DFT results

1. Mg2InPN4 (Pmn21): HSE computed minimum vertical gap between the valence and conduction bands 3.24 eV, computed Eg^SOC 3.22 eV
2. AgSbTe (C2/m): r²SCAN net magnetization 0.00 Bohr magnetons per atom
3. trigonal CaZn2As2 (No. 164), temperature: 300: r²SCAN c-axis lattice thermal conductivity at room temperature from the Boltzmann transport equation with r2SCAN 3.31 W/m·K
4. tetragonal BiGa2S4 (No. 126), temperature: 600, bands: hse06, doping: 19: r2SCAN's bands fitted to HSE06's (with spin-orbit coupling) bandgap of the input band structure (HSE06 with spin-orbit coupling, negative if the bands overlap) 2.40 eV